Calculations on BaSrSe2O6 (R-3) with DFT (r2SCAN) yield a frequency of the lowest Γ-point optical mode (negative values denote imaginary frequencies) of 71.10 cm^-1, an average ε_∞ of 3.015, a polarization-averaged long-wavelength refractive index of 1.736 and a birefringence Δn (n_e − n_o) of -0.135.
With rVV10, we obtain for P (P2/m) (+1% uniaxial strain along [010]) a frequency of the lowest Γ-point optical mode (negative values denote imaginary frequencies) of 144.2 cm^-1.
With DFT (r2SCAN), we obtain for Hf₂Mo (#139) a frequency of the lowest Γ-point optical mode (negative values denote imaginary frequencies) of 90.21 cm^-1.
With DFT (PBEsol), we obtain for HfN₄TaZr₂ (#156) a frequency of the lowest Γ-point optical mode (negative values denote imaginary frequencies) of 92.97 cm^-1, a phonon-limited basal-plane resistivity at 300 K of 58.24 μΩ-cm, a phonon resistivity ρ_ph parallel to c at T = 300 K of 10.85 μΩ-cm, an EPC constant λ of 0.437 and an electron mean free path at 300 K of 6.245 nm.
With DFT (PBEsol), we obtain for GdLiO₂ (#166) a frequency of the lowest Γ-point optical mode (negative values denote imaginary frequencies) of 113.4 cm^-1.
Calculations on O₄PtSr₃ (#139) with DFT (PBEsol) yield a frequency of the lowest Γ-point optical mode (negative values denote imaginary frequencies) of 26.77 cm^-1, an average ε_∞ of 5.019, a polarization-averaged long-wavelength refractive index of 2.240 and a birefringence Δn (n_e − n_o) of -0.198.
Calculations on AsCu₃S₄ (#215) (+2.4% biaxial strain in (001), no Poisson relaxation) with hybrid DFT (HSE06) yield a frequency of the lowest Γ-point optical mode (negative values denote imaginary frequencies) of 64.42 cm^-1.
With DFT (PBEsol), we obtain for Cd₂Cs₂SnTe₄ (#12) (ε_[100] = -2%, uniaxial) a frequency of the lowest Γ-point optical mode (negative values denote imaginary frequencies) of 35.43 cm^-1, an average ε_∞ of 8.357 and a polarization-averaged long-wavelength refractive index of 2.891.
Calculations on scheelite-type AsLaO₄ (pressure: 1.5 GPa) with DFT (PBEsol) yield a frequency of the lowest Γ-point optical mode (negative values denote imaginary frequencies) of 112.3 cm^-1, an average ε_∞ of 4.101, a polarization-averaged long-wavelength refractive index of 2.025 and a birefringence Δn (n_e − n_o) of -0.014.
Calculations on AgCr₄NiTe₈ (#216) with DFT (r2SCAN) (remark: doubtful: the run may have ended in a false, metastable or unconverged electronic or spin state) yield a frequency of the lowest Γ-point optical mode (negative values denote imaginary frequencies) of -165.7 cm^-1.
Calculations on ordered Al₀.₅In₀.₅P₀.₂₅As₀.₂₅Sb₀.₅ (#8) (ε_[100] = -1.5%, uniaxial) with DFT (PBEsol) yield a frequency of the lowest Γ-point optical mode (negative values denote imaginary frequencies) of 33.01 cm^-1.
With DFT (LDA), we obtain for ordered In₀.₅Ga₀.₅BiS (#8) (strained +3.38% in shear between [001] and [010]) a frequency of the lowest Γ-point optical mode (negative values denote imaginary frequencies) of 43.53 cm^-1.
With rev-vdW-DF2, we obtain for CGe₃Pb₄ (#115) a frequency of the lowest Γ-point optical mode (negative values denote imaginary frequencies) of 21.29 cm^-1.
With DFT (PBEsol), we obtain for β1-Cu3Al (Fm-3m) (+1% uniaxial strain along [001]) a frequency of the lowest Γ-point optical mode (negative values denote imaginary frequencies) of 159.8 cm^-1.
Calculations on Ca2MgRh2 (Immm) with DFT (r2SCAN) yield a frequency of the lowest Γ-point optical mode (negative values denote imaginary frequencies) of 76.77 cm^-1.
With DFT (PBEsol), we obtain for GeTe₄Zn₂ (#121) (ε_[100] = +0.75%, uniaxial) a frequency of the lowest Γ-point optical mode (negative values denote imaginary frequencies) of 53.10 cm^-1.